Computed values

RuPt (space group P4/mmm, tetragonal) by DFT-PBEsol => DOS within ~0.2 eV of EF 1.353 states/eV per atom, Fermi-surface average of vF 4.786 10⁵ m/s
La₂Au₃Zn₆ (space group P31m, trigonal), neutral gold antisite on the zinc site (8-fold site), supercell size: 33 atoms, reference: pure elements by hybrid DFT (HSE06) (remark: doubtful: it includes the strain energy of another functional's geometry) => E_f -0.4 eV
cobalt phosphoselenide (space group P2₁3, cubic), (001)-oriented surface, 13.8 Å thick film by HSEsol => calculated VBM–CBM gap 1.1 eV
Nb₃Se (space group Pm3̄n, cubic) by DFT-PBEsol => maximum zone-centre vibrational frequency of the computational cell 296.9 cm⁻¹, ν_VRH 0.300, polycrystalline longitudinal sound velocity 5.694 km/s, polycrystalline transverse sound velocity 3.043 km/s, Debye characteristic temperature from elastic data 397.6 K
Hf₂Fe₃Sn (space group P6₃/mmc, hexagonal), neutral iron-site vacancy, 36-atom supercell by DFT (r2SCAN) (remark: doubtful) => total spin moment ms of the cell 26.96 Bohr magnetons
aluminum diboride (space group P6/mmm, hexagonal), (101̄1)-oriented surface, 14.2 Å thick film by DFT-PBEsol => vacuum work function 4.4 eV
HfZrAsP (space group P3̄m1, trigonal) by DFT-PBEsol (remark: without LO-TO splitting) => highest Γ-point phonon frequency 395 cm⁻¹
thortveitite-type Sc2Ge2O7 (space group C2/m), As substituting for Ge, 1 in 8 by DFT (LDA) => total spin moment ms of the cell 0.999 Bohr magnetons, largest on-site spin moment 0.224 Bohr magnetons